monoclinic HfO2 (P21/c), Os on Hf's site, net spin 0 μB at charge -2 and 1 μB at charge -3 by HISS (remark: a lower electronic state was found; one charge is never the lowest (negative U); such values missed their lab check) -> vertical photoionization energy for electron emission from charge state -3 3.02 eV